Crystal & Space group & Theory & Remark & Mean electron mass [electron masses] \\
\hline
USb2O6 & C2/m, no. 12 & HSE06+D3(BJ) & doubtful: the result may have an error that comes from the set-up or the analysis & 6.75 \\